## Mo5Nb2Ti (I4/mmm), Cr-on-Mo substitution (next to 2 Mo, 4 Nb and 2 Ti), 10% Cr doping
r2SCAN results
remark: doubtful: the k-mesh, or the interpolation on it, may be too coarse
electronic density of states near the Fermi level (within about 0.4 eV): 0.814 states/eV per atom

## skutterudite Pt4ThGe12
PBEsol results
electronic density of states near the Fermi level (within about 0.4 eV): 0.445 states/eV per atom

## GaMg8 (I4/mmm)
PBEsol results
electronic density of states near the Fermi level (within about 0.4 eV): 0.398 states/eV per atom

## CuZrGe (Pnma), Hf-on-Zr substitution, 1 in every 8 substituted
HSEsol results
electronic density of states near the Fermi level (within about 0.4 eV): 0.312 states/eV per atom

## Y2GaSn2 (C2/m)
HSEsol results
electronic density of states near the Fermi level (within about 0.4 eV): 0.410 states/eV per atom

## PbRhCe (P-62m), neutral missing Rh atom (next to 6 Ce and 3 Pb), 27 atoms per supercell
PBEsol results
electronic density of states near the Fermi level (within about 0.4 eV): 3.612 states/eV per atom
spin polarization P close to the Fermi level: 23.58 %
total spin magnetic moment of the cell: 2.15 μ_B
largest single-site spin moment (m_max): 0.311 μ_B

## Ca2IrAgC (P4/mmm), neutral Xe interstitial, 30-atom cell
r2SCAN+SOC results
electronic density of states near the Fermi level (within about 0.4 eV): 0.324 states/eV per atom

## FeNb8S9 (P1), pair in the middle configuration
r2SCAN results
electronic density of states near the Fermi level (within about 0.4 eV): 0.536 states/eV per atom

## GdCa2O3 (C2/m)
PBEsol results
electronic density of states near the Fermi level (within about 0.4 eV): 0.342 states/eV per atom
largest single-site spin moment (m_max): 6.844 μ_B

## Y5S6 (C2/m)
HSE06 results
electronic density of states near the Fermi level (within about 0.4 eV): 0.310 states/eV per atom

## CuNiCoTi (F-43m)
vdW-DF-C09 results
electronic density of states near the Fermi level (within about 0.4 eV): 0.615 states/eV per atom

## Hf2NbGe (P4/mmm)
r2SCAN-L results
electronic density of states near the Fermi level (within about 0.4 eV): 0.741 states/eV per atom

## Ti2TaSiC4 (P3m1), N-on-C substitution (next to 3 Si and 1 Ta), 1 in every 16 substituted
rev-vdW-DF2 results
electronic density of states near the Fermi level (within about 0.4 eV): 0.250 states/eV per atom

## Cu2Au2Pt3 (P-1)
HISS results
electronic density of states near the Fermi level (within about 0.4 eV): 0.346 states/eV per atom

## PtZr6Sb2 (P31m)
r2SCAN results
electronic density of states near the Fermi level (within about 0.4 eV): 0.660 states/eV per atom

## Mg3Sc6O (R-3m)
PBEsol results
electronic density of states near the Fermi level (within about 0.4 eV): 1.293 states/eV per atom

## Ni2HfSi2 (I4/mmm), As-on-Si substitution, 1 in every 18 substituted
rev-vdW-DF2 results
electronic density of states near the Fermi level (within about 0.4 eV): 0.520 states/eV per atom

## TaNb3W2C3 (P3m1), neutral W vacancy (site 2 of 2), 36-atom cell
HSE06 results
electronic density of states near the Fermi level (within about 0.4 eV): 0.317 states/eV per atom

## Sc5Te3 (P6_3/mcm)
r2SCAN+rVV10 results
electronic density of states near the Fermi level (within about 0.4 eV): 0.792 states/eV per atom

## ScNb2Rh9 (P4/mmm), Pt substituting for Rh (site 4 of 4), 5.56% Pt
PBEsol results
electronic density of states near the Fermi level (within about 0.4 eV): 0.772 states/eV per atom

## InRh2La5 (Fmmm), Pt-on-Rh substitution, 1 in every 8 substituted
PBEsol results
electronic density of states near the Fermi level (within about 0.4 eV): 1.052 states/eV per atom

## CaIrGaSn (Cmc21), Bi substituting for Sn, 1 in 8
r2SCAN results
electronic density of states near the Fermi level (within about 0.4 eV): 0.417 states/eV per atom

## TiSn2PtS8 (P2/m)
r2SCAN+D3(BJ) results
electronic density of states near the Fermi level (within about 0.4 eV): 0.159 states/eV per atom

## NbZrTe4 (C2/m), neutral antisite Te on the Nb sublattice, 36 atoms per supercell
HSE03 results
electronic density of states near the Fermi level (within about 0.4 eV): 0.405 states/eV per atom

## RuMgO4 (I4_1/a)
r2SCAN results
electronic density of states near the Fermi level (within about 0.4 eV): 0.250 states/eV per atom
spin polarization P close to the Fermi level: 59.52 %
largest single-site spin moment (m_max): 1.090 μ_B

## NbTa4Hf3C8 (Cm), neutral antisite Nb on the Hf sublattice (site 2 of 3), 48 atoms per supercell
HISS results
electronic density of states near the Fermi level (within about 0.4 eV): 0.218 states/eV per atom

## D019 InTi3 (P6_3/mmc), Ta-on-In substitution, 1 in every 6 substituted
r2SCAN+SOC results
electronic density of states near the Fermi level (within about 0.4 eV): 1.098 states/eV per atom

## In3Se2S2 (R3m)
r2SCAN+rVV10 results
electronic density of states near the Fermi level (within about 0.4 eV): 0.316 states/eV per atom

## Ta3B4 (Immm), Mo-on-Ta substitution (12-fold site), 1 in every 15 substituted
r2SCAN+D3(BJ) results
electronic density of states near the Fermi level (within about 0.4 eV): 0.269 states/eV per atom

## Ga4V2Sc (I4/mmm)
r2SCAN+D3(BJ)-ATM results
electronic density of states near the Fermi level (within about 0.4 eV): 0.499 states/eV per atom

## Bi2AgPd9 (P4/mmm), Au-on-Pd substitution (site 2 of 4), 1 in every 18 substituted
HSE12 results
electronic density of states near the Fermi level (within about 0.4 eV): 0.259 states/eV per atom

## famatinite (Cu3SbS4)
LDA results
electronic density of states near the Fermi level (within about 0.4 eV): 0.264 states/eV per atom